Simulation summary

At the DFT-r2SCAN level, Rh7Sn (space group Fm-3m) shows a Fermi-level DOS including spin-orbit effects of 0.92 per eV per atom.